Computed values

| compound | system | functional | remark | nuclear quadrupole coupling constant C_Q of ¹⁷O [MHz] | electric field gradient asymmetry parameter |
|---|---|---|---|---|---|
| a-InGaZnO4 (cooling rate 3 K/ps) | O atom (bonded to 1 In and 2 Ga; 3.10 Å from the defect) at an O vacancy holding one H (charge +1; as H on metal; the missing O was bonded to 3 In and 1 Zn; nearest metals Zn at 2.0 Å, In at 2.0 Å, In at 2.7 Å, In at 3.1 Å and Ga at 3.3 Å) | r2SCAN | such values missed their lab check; a learned potential made the glass | 4.26 | 0.72 |